Computed values

compound	space group	case	theory	remark	ΔE_f [eV]
BaAl4	I4/mmm	neutral Al vacancy (5-fold site), under +1.5% of biaxial strain in the (001) plane, 25-atom cell, Al-rich	SCAN	doubtful: it includes the strain energy of another functional's geometry	1.44